Calculated properties

4H-carborundum, (P_Si–Cl_C) defect complex by r2SCAN meta-GGA (remark: Cl_C–P_Si(+4) may not be converged) → lowest obtained energy ΔE_min at 3.61 Å defect spacing and charge +4, measured from the closest-pair configuration -0.70 eV, lowest obtained energy ΔE_min at 3.62 Å defect spacing and charge +4, measured from the closest-pair configuration -0.73 eV
ZnO2 (Pa-3), F on O's site by DD-RSH-CAM (remark: further charges may be stable) → acceptor ionization energy (0/−1) 2.58 eV, (0/−1) thermodynamic transition level below the conduction band edge 3.82 eV
Co2TaGa (Fm-3m), (110) surface, ending in Co2TaGa over Co2TaGa by r2SCAN meta-GGA → workfunction 4.60 eV
yttrium scandium aluminum carbide YSc2AlC (P4/mmm, No. 123), (101) face, YSc termination above ScAlC by r2SCAN meta-GGA → workfunction 2.87 eV